double perovskite Sr2AlTaO6 [Fm-3m, cubic], Mo at the Al position (Mo_Al), 1/4 substitution by PBEsol → total spin magnetic moment of the cell 3.001 μ_B, largest local magnetic moment (spin contribution) 1.946 μ_B
tetragonal Rh2Pt [I4/mmm, tetragonal] by MACE-MPA-0 (machine-learned potential) → atomic volume 15 Å³/atom
monoclinic MgCdTeS [Cm, monoclinic] by PBEsol → atomic volume 28 Å³/atom
Ru2RhAl3 [P-3m1] by HSE06 → average DOS within approximately ±0.2 eV of the Fermi level 0.280 states/eV per atom
cubic ordered Li2Te0.25S0.75 [Pm-3m, cubic], As at the Te position (As_Te), 1/4 substitution by r2SCAN → total spin magnetic moment of the cell 1 μ_B, largest local magnetic moment (spin contribution) 0.296 μ_B
monoclinic In2GaAl5N8 [Cm, monoclinic], neutral Ga antisite on the In site (Ga_In) (site 1 of 2), 32-atom supercell by r²SCAN0 → computed widest gap in the density of states around EF 4.366 eV, computed HOMO-LUMO gap 4.366 eV
rhombohedral KYIn2Cl6 [R3, rhombohedral], Zr at the Y position (Zr_Y), 1/4 substitution by PBEsol → total spin magnetic moment of the cell 1 μ_B, largest local magnetic moment (spin contribution) 0.575 μ_B
tetragonal Y2AgGe2 [P4/mbm, tetragonal], Al at the Ge position (Al_Ge), 1/12 substitution by HSE06 → average DOS within approximately ±0.4 eV of the Fermi level 0.386 states/eV per atom
tetragonal Zr4Au3In [P4/mmm, tetragonal], neutral Au vacancy defect (Vac_Au) (site 2 of 3), 32-atom supercell by r²SCAN+SOC → average DOS within approximately ±0.4 eV of the Fermi level 0.928 states/eV per atom
LaIrIn4 [Pmma], neutral La vacancy, 24-atom cell, from the pure elements by optB88-vdW (remark: doubtful: it includes the strain energy of another functional's geometry) → formation energy E_f 2.4 eV
tetragonal VPd2Au2 [I4/mmm, tetragonal] by PET-OMat-S (machine-learned potential) (remark: without LO-TO splitting) → highest optical phonon frequency at Γ 248 cm-1
monoclinic ZnMoF6 [C2/m, monoclinic], 2D form, number of layers: 1 by HSE03 → electron affinity (EA) 5.6 eV
tetragonal WRh2Cu (100) surface [I4/mmm, tetragonal], 5.8 Å thick film by r2SCAN → average distance from each atom to its closest neighbor 2.574 Å, film thickness t from the outermost nuclear positions 3.922 Å, shortest interatomic distance 2.550 Å
rhombohedral TbTlSe2 [R-3m, rhombohedral] by PBEsol → atomic volume 28 Å³/atom
Hf4ZrS8Te2 [C2/m] by rVV10 → average DOS within approximately ±0.4 eV of the Fermi level 0.205 states/eV per atom
monoclinic LaGa3 (001) surface [C2/m, monoclinic], 13.9 Å thick film by PET-OMat-S (machine-learned potential) → E_surf 0.9 J m-2